DFT results

Calculations on a neutral Ag interstitial in Au5AgSi (space group P4/mmm) (28-atom cell) with r2SCAN yield a DOS near EF (about ±0.4 eV) of 0.278 states/eV per atom.

With r2SCAN+SOC, we obtain for a neutral Ag(Te) center (next to 4 Ni) in AgNi5Te8 (space group I-4m2, No. 119) (28-atom host supercell) a DOS near EF (about ±0.4 eV) of 0.560 states/eV per atom.

With r2SCAN, we obtain for Ba4ZrRu3O12 (space group R-3m) a DOS near EF (about ±0.4 eV) of 0.304 states/eV per atom, a spin polarisation near the Fermi level of -58.19 % and a highest spin magnetic moment among all atomic sites of 1.021 μB.

Calculations on a Ga(Si) center in Y3FeAl3Si2 (space group P-62m, No. 189) (sublattice concentration 1/6) with r2SCAN yield a DOS near EF (about ±0.4 eV) of 0.501 states/eV per atom.

With HSE06, we obtain for a Lu(Y) center (15-fold site) in Y5Sn3 (space group P63/mcm, No. 193) (sublattice concentration 1/20) a DOS near EF (about ±0.4 eV) of 0.456 states/eV per atom.

With HSE06, we obtain for Ba3GaO5 (space group I4/mcm, No. 140) a DOS near EF (about ±0.4 eV) of 0.740 states/eV per atom.

Calculations on a P(C) center in Hf2ZnC (space group P63/mmc, No. 194) (sublattice concentration 1/8) with PBEsol yield a DOS near EF (about ±0.4 eV) of 0.608 states/eV per atom.

With r2SCAN+rVV10, we obtain for an Al(Pt) center (site 1 of 5) in Pt12InSn3 (space group P4/mmm, No. 123) (sublattice concentration 1/24) a DOS near EF (about ±0.4 eV) of 0.266 states/eV per atom.

Calculations on Mg4Al7Ge (space group C2, No. 5) (intermediate defect pair) with HISS yield a DOS near EF (about ±0.4 eV) of 0.365 states/eV per atom.

Calculations on an O(N) center in Ba2IrGaN (space group P4/mmm, No. 123) (dopant: O, 12.5%) with optB88-vdW (remark: doubtful: the cells may differ in a second way, such as a distortion that only some of them made, so their differences needn't come from the stated change) yield a DOS near EF (about ±0.4 eV) of 0.565 states/eV per atom.

Calculations on Zr2S (space group P63/mmc, No. 194) with GFN1-xTB (tight binding) yield a DOS near EF (about ±0.4 eV) of 4.085 states/eV per atom.

Calculations on CaTaGe (space group P4/nmm, No. 129) with optB88-vdW yield a DOS near EF (about ±0.4 eV) of 0.600 states/eV per atom.

Calculations on an Ag(Zn) center (next to 2 Sc, 2 Y and 10 Zn) in YScZn6 (space group P4/mmm, No. 123) (sublattice concentration 1/24) with HSE06 yield a DOS near EF (about ±0.4 eV) of 0.242 states/eV per atom.

Calculations on Hg substituting for Al (4-fold site) in Al4Hf2NbC6 (space group R-3m) (1 in 16) with r2SCAN+SOC yield a DOS near EF (about ±0.4 eV) of 0.197 states/eV per atom.

Calculations on a Mg(Ca) center in CaTi2O4 (space group Cmcm, No. 63) (sublattice concentration 1/6) with MS-B86bl yield a DOS near EF (about ±0.4 eV) of 0.400 states/eV per atom.

Calculations on a neutral Pd(Au) center in Mg4Pd3Au (space group R-3m, No. 166) (32-atom host supercell) with HSE06 yield a DOS near EF (about ±0.4 eV) of 0.297 states/eV per atom.

Calculations on a Ga(Si) center (6-fold site) in Zr2Ni12Si7 (space group P-3, No. 147) (sublattice concentration 1/14) with WC (remark: doubtful: the average over energy may be far from the value at the Fermi level itself, and can even change the other way) yield a DOS near EF (about ±0.4 eV) of 0.535 states/eV per atom.

With r2SCAN, we obtain for Co3GaAl3 (space group R-3m) a DOS near EF (about ±0.4 eV) of 0.402 states/eV per atom, a spin polarisation near the Fermi level of 25.14 % and a highest spin magnetic moment among all atomic sites of 0.413 μB.

Calculations on Ca2Pt7GaP3 (space group F222, No. 22) with optB88-vdW yield a DOS near EF (about ±0.4 eV) of 0.336 states/eV per atom.

Calculations on a Ga(Ge) center (next to 1 C) in ordered Ge2.5Si4.5C (space group Pmm2, No. 25) (sublattice concentration 1/20) with vdW-DF-cx yield a DOS near EF (about ±0.4 eV) of 0.083 states/eV per atom.

With rVV10, we obtain for N substituting for S in HfTiS2Se2 (space group C2/m) (1 in 12) a DOS near EF (about ±0.4 eV) of 0.194 states/eV per atom.

Calculations on MoCS (space group Cmc21, No. 36) with OFR2 yield a DOS near EF (about ±0.4 eV) of 0.224 states/eV per atom.

With optB88-vdW, we obtain for alpha-Ti (space group P63/mmc, No. 194) a DOS near EF (about ±0.4 eV) of 1.363 states/eV per atom.

With r2SCAN, we obtain for a neutral Ba interstitial in Ba3YFe2O9 (space group P-3m1) (30-atom cell) a DOS near EF (about ±0.4 eV) of 0.057 states/eV per atom, a net μ_spin per cell of 16 μB and a highest spin magnetic moment among all atomic sites of 3.748 μB.